At the PBEsol level, an isolated Nb atom adsorbed at the B-type ledge of Rh(111) (triangular microfacet geometry) (remark: the same calculation in r2SCAN+rVV10 missed its lab check on metal adatoms; one such structure, met by chance) shows an adsorption energy from the isolated gas-phase atom, surface-incorporated or rearranged configuration of -8.637 eV.
According to r2SCAN+rVV10, one Zn adatom on pseudomorphic 2 ML Zn/Cu(100) (remark: this method missed its lab check on metal adatoms; probably depends on the cell's size; the added element's arrangement is assumed; one such structure, met by chance) has an adsorption energy from the isolated gas-phase atom, surface-incorporated or rearranged configuration of -1.550 eV.
According to r2SCAN+rVV10, a lone tantalum adatom on monolayer WSe$_{2}$ (remark: this method missed its lab check on metal adatoms; one such structure, met by chance) has an adsorption energy from the isolated gas-phase atom, surface-incorporated or rearranged configuration of -5.032 eV.
According to r2SCAN+rVV10, a single B adatom on bare Ge(100), with buckled dimers (p(2×2)) (remark: not checked against measurements; a lower site may have been missed; one such structure, met by chance) has an adsorption energy from the isolated gas-phase atom, surface-incorporated or rearranged configuration of -4.504 eV.
According to r2SCAN+rVV10, a single Ti adatom at a close-packed step of Ag(100) (remark: this method missed its lab check on metal adatoms; one such structure, met by chance) has an adsorption energy from the isolated gas-phase atom, surface-incorporated or rearranged configuration of -3.509 eV.